Calculated properties

At the PBEsol level, the (11-20) surface of Sc5C in R-3m (6.5 Å film) shows a work function of 3.06 eV.
According to HSE06, the (101) surface of MoIr5Al4 in P4/mmm (11.4 Å film) has a work function of 3.77 eV.